Simulation summary

[DFT (r2SCAN)] Ca2Al2Sn2O9 [Pbcn]: E above hull = 0.0 meV per atom, cohesive energy per atom = 5.68 eV per atom, calculated density = 4.64 g/cm3, heat of formation with spin-orbit effects included = -2.785 eV per atom
[r2SCAN with spin–orbit coupling] Fr3O4At [Imm2]: spin splitting of the valence band = 11 meV, valence-band spin-splitting strength α_v = 0.29 eV Å, SOC-induced conduction-band spin splitting = 88 meV
[DFT (r2SCAN)] CaRh3GaGe [P-6m2]: magnitude of C_Q(Ge) = 42.4 MHz, highest NQR transition frequency for Ge = 7.07 MHz
[DFT (r2SCAN)] ZrVFe [Amm2]: closest Fe–Fe contact distance = 2.49 angstrom, minimum vanadium–iron bond distance d_min = 2.50 angstrom, minimum zirconium–iron bond distance d_min = 2.96 angstrom
[DFT (r2SCAN)] CaAs2 [Cmcm]: wavelength of the reflectance dip = 420 nm, reflectance at the dip minimum = 34 %
[DFT (r2SCAN)] Ba6Zn7F26 [C2/m]: energy offset between the first and second valence bands = 0.02 eV
[r2SCAN+U] GaAlCr2O6 [R3]: stiffness coefficient c11 = 418 GPa, stiffness coefficient c12 = 170 GPa, stiffness coefficient c13 = 148 GPa, stiffness coefficient c33 = 379 GPa, stiffness coefficient c44 = 127 GPa, stiffness coefficient c14 = 7.3 GPa
[DFT (r2SCAN)] Sc6Co2Pt [Immm]: cell volume per atom = 18.9 Å3/atom
[DFT (r2SCAN)] V6Zn [R-3]: magnitude of C_Q(Zn) = 9.42 MHz, highest NQR transition frequency for Zn = 2.83 MHz
[DFT (r2SCAN)] NiZn2Al [P63/mmc]: mean atoms-in-molecules (AIM) basin volume for Ni = 18.0 Å^3, mean atoms-in-molecules (AIM) basin volume for Zn = 13.9 Å^3, mean atoms-in-molecules (AIM) basin volume for Al = 8.5 Å^3
[r2SCAN+U] MgSc2MoO6 [P1]: zz component of the Mg electric-field-gradient tensor in its principal axis system = 0.63 ×10²¹ V/m², magnesium electric field gradient (EFG) asymmetry parameter = 0.80, magnitude of C_Q(Mg) = 3.03 MHz, highest NQR transition frequency for Mg = 0.828 MHz, zz component of the Mo electric-field-gradient tensor in its principal axis system = -10.6 ×10²¹ V/m², molybdenum electric field gradient (EFG) asymmetry parameter = 0.45
[r2SCAN shifted to the HSE06 gap] SrRhF6 [Fm-3m]: static refractive index n(0) = 1.48, electronic dielectric constant = 2.19, refractive index at 589 nm = 1.50, energy at which direct absorption first reaches 1 per micrometre = 3.55 eV, theoretical E_onset − E_g = 1.21 eV, energy at which direct absorption first reaches 10 per micrometre = 3.59 eV
[r2SCAN+U shifted to the HSE06 gap] FeSnF6 [C2/m]: theoretical E_onset − E_g = 2.81 eV, energy at which direct absorption first reaches 10 per micrometre = 6.05 eV, α_dir(589 nm) = 0.00 per μm, ideal solar cell efficiency η (thickness L = 0.5 μm, direct absorption) = 0.1 %
[DFT (r2SCAN)] Ag2AuAlF6 [C2/m]: m*_h (10° off [10−1]) = 2.1 m_0, m*_h (9° off [101]) = 4.4 m_0, hole mass along the b-axis = 9.4 m_0
[r2SCAN+rVV10] RbCaGaTe3 [Cmcm]: average partial charge on rubidium by Bader partitioning = 0.80 e, average partial charge on calcium by Bader partitioning = 1.46 e, average partial charge on gallium by Bader partitioning = 0.65 e, average partial charge on tellurium by Bader partitioning = -0.97 e
[DFT (r2SCAN)] Ag3Ga4 [P-1]: stiffness coefficient c24 = 29.2 GPa, stiffness coefficient c25 = -0.5 GPa, stiffness coefficient c26 = -1.1 GPa, stiffness coefficient c34 = 13.3 GPa, stiffness coefficient c35 = -2.0 GPa, stiffness coefficient c36 = -0.3 GPa